Calculated properties

* the gas-phase protolysis BCl3 + CH3SH → BCl2SCH3 + HCl: transition-state theory with Eckart tunneling on CCSD(T)//ωB97X-D3(BJ) (remark: the same calculation in ωB97M-V missed its lab check on rates) log₁₀[k∞(100 °C)/(cm³ molec⁻¹ s⁻¹)] -24.1, log₁₀[k∞(200 °C)/(cm³ molec⁻¹ s⁻¹)] -21.9, log₁₀[k∞(300 °C)/(cm³ molec⁻¹ s⁻¹)] -20.5, log₁₀[k∞(400 °C)/(cm³ molec⁻¹ s⁻¹)] -19.4
* the gas-phase ligand exchange Rh(CH2CHCH2)3 + Zn(C2H5)2 → Rh(CH2CHCH2)2(C2H5) + Zn(CH2CHCH2)(C2H5): transition-state theory with Eckart tunneling on PBE0-D3(BJ)//ωB97X-D3(BJ) (remark: not checked against measurements; part of the path wasn't followed, so the barrier may be higher; a lower saddle may exist) log₁₀[k∞(100 °C)/(cm³ molec⁻¹ s⁻¹)] -21.8, log₁₀[k∞(200 °C)/(cm³ molec⁻¹ s⁻¹)] -20.7, log₁₀[k∞(300 °C)/(cm³ molec⁻¹ s⁻¹)] -20.0, log₁₀[k∞(400 °C)/(cm³ molec⁻¹ s⁻¹)] -19.5